First-principles data

As2Sb2SeTe5 (space group Cm) was studied in PET-OMAD-S (machine-learned potential) (remark: without LO-TO splitting), where its top zone-centre optical mode equals 179 1/cm.